DFT results

When Rh2Co3Cu3Al8 (space group Pmm2) (+3.38% shear strain between [100] and [010]) is calculated with PET-OMat-S (machine-learned potential), the strain energy is 4.857 meV/atom and the shearing stress is 3.606 GPa.